First-principles data

* free-standing (101) slab of tetragonal (P42/nmc) HfO2 with 6 cation layers, indexed on a 3.6 × 3.6 × 5.2 Å cell, bare, doped with 1 La for Hf and 1 interstitial H per 45 Å² cell, dopants in the middle layers: PBEsol on r²SCAN+rVV10 geometries (remark: not checked against measurements; the doped film is only metastable) doping reaction energy (reactants: H2O and hexagonal La2O3, by-product: monoclinic HfO2) 0.472 eV per La, abs. change in face-to-face E_vac offset (doped vs. undoped) 0.19 eV
* free-standing (101) slab of tetragonal (P42/nmc) ZrO2 with 6 cation layers, orientation referred to a 3.6 Å × 3.6 Å × 5.2 Å cell, uncovered faces, each 45 Å² cell containing 2 La in place of central-layer Zr plus 1 O vacancy: LDA on r²SCAN+rVV10 geometries (remark: not checked against measurements; the doped film is only metastable) E_sol (from h-La2O3, releasing m-ZrO2) -0.051 eV per La, abs. change in face-to-face E_vac offset (doped vs. undoped) 0.45 eV
* isolated slab with 6 metal-atom layers built from bulk ferroelectric Pca21 Hf0.5Zr0.5O2 in the (001) orientation, polar axis c, Hf and Zr in alternate planes, 1×2 cell, with 2 × (OH⁻ added on the positive face and H⁺ added on the negative face), doped with 2 La for Hf and 1 O vacancy per 53 Å² cell, dopants in the outermost cation layer at the polarization's positive face: r²SCAN+rVV10 (remark: not checked against measurements; includes a lasting rearrangement of the host) E_sol (from h-La2O3, releasing m-HfO2) -0.798 eV per La